Calculated properties

DyFeSi in P4/nmm
functional: PBEsol
lattice parameter along the a axis: 3.972 Å
length of lattice vector c: 6.425 Å
theoretical density: 8.073 g/cm³
avg. NN distance rNN: 2.488 Å
mean Dy–neighbor distance (10 nearest neighbors): 2.962 Å
experiment: a = 3.961, c = 6.745 Å (PbFCl type)

K2CdGeSe4 in I-42m
functional: mBEEF
remark: doubtful: it includes the strain energy of another functional's geometry
E_form: -0.91 eV atom⁻¹

In3GaP3As in Amm2, Ti_{Ga}, 1 in 4
functional: PBEsol
ΔE_sub: 0.42 eV

C15 TaCo2 in Fd-3m, Ti_{Co}, 6.25% Ti
functional: OFR2
N(E) within ~0.4 eV of EF: 1.301 states/eV per atom
degree of spin polarisation around EF: -9.04 %
total magnetization of the cell: 3.447 μB
highest spin moment of any atom: 0.430 μB